Calculated properties

Cu/Co(0001) (single Cu adatom, 0.25 ML Cl)
functional: RPBE
remark: a lower site may have been missed; the added element's arrangement is assumed
shortest distance to an Cl atom at the transition state of the lowest-barrier hop: 2.23 Å
adatom z coordinate at the saddle point of the easiest hop, with the clean surface's topmost atom at z = 0: 0.03 Å
Bader charge at the saddle point of the lowest-barrier hop: 0.27 e
absolute Hirshfeld spin moment of the adatom at the saddle point of the easiest hop: 0.03 Bohr magnetons